DFT results

[transition-state theory on HSE06-D3(BJ)//r2SCAN+rVV10] non-crystalline Si3N4 with 4.3 surface NH2 and 4.3 surface NH per square nanometer, reaction N-H* + Hf(NO3)4 → N-Hf(NO3)3* + HNO3 at a full inhibitor layer of acetylacetone (enol) (bound by Hacac + NH2* → C5H7O2* + NH3; 3.4 per nm²), less one molecule per cell,, 1.16 nm² supercell, gas pressure 10 Pa (remark: not checked against measurements; from a constrained structure, not a true saddle; its edge-sharing tetrahedra may be unusually reactive; one patch of a glass that a learned potential made; the slab has a lower form; the true top may be higher; with estimated vibrations): Arrhenius activation energy of the reaction from the adsorbed state at 250 °C = 3.00 eV, log k (base 10, k in s⁻¹) for the surface reaction from the adsorbed state at 250 °C = -15.8, log10 of the reactive sticking probability at 250 °C = -23.1
[HSE] α-Al2O3 (R-3c), Ta on Al's site: PL FWHM (300 K, hole capture, initial charge +1) = 0.79 eV
[r2SCAN+rVV10] isolated Nb atom on suspended single-layer h-BN with a V_B defect whose 3 nearest-neighbour atoms are replaced by O (remark: not checked against measurements; assumes that the spin changes freely): penetration barrier through the sheet from the most stable site = 1.79 eV
[rev-vdW-DF2] an antiparallel bilayer of SnS2 sliding from AbC AcB to AbC BaC stacking, under a vertical pressure of 2 GPa, sites lettered from the bottom, anions in capitals (remark: not checked against measurements; sensitive to the choice of valence shells): activation energy for interlayer sliding = 39.38 meV per unit cell, energy barrier per unit area for interlayer sliding = 3.365 meV Å⁻², maximum shear stress along the interlayer sliding path = 795 MPa